Simulation summary

r2SCAN meta-GGA predicts that Al at the Σ9 symmetric tilt GB in bcc Mo with boundary plane (221) and tilt axis [1-10] (1.12 solute atoms per nm²) (remark: this method missed its lab check) has a strongest-binding-site segregation energy, relative to the most stable site in bulk Mo (negative if bound) of -0.60 eV.